| Compound | Space group | Functional | Result |
|---|---|---|---|
| La₃Pd₃Pt | Imm2 | r2SCAN | average volume of lanthanum atoms by Bader partitioning 22.5 Å3; average volume of palladium atoms by Bader partitioning 25.8 Å3; average volume of platinum atoms by Bader partitioning 26.2 Å3 |
| NbSiTe | P4/nmm | r²SCAN+rVV10 | average volume of niobium atoms by Bader partitioning 14.9 Å3; average volume of silicon atoms by Bader partitioning 15.8 Å3; average volume of tellurium atoms by Bader partitioning 32.4 Å3 |
| HfZrPt | P4/mmm | r2SCAN | average volume of hafnium atoms by Bader partitioning 17.0 Å3; average volume of zirconium atoms by Bader partitioning 16.0 Å3; average volume of platinum atoms by Bader partitioning 24.7 Å3 |
| C₁₀H₁₈O₄ | P1̄ | r²SCAN+rVV10 | average volume of carbon atoms by Bader partitioning 7.8 Å3; average volume of hydrogen atoms by Bader partitioning 6.8 Å3; average volume of oxygen atoms by Bader partitioning 14.0 Å3 |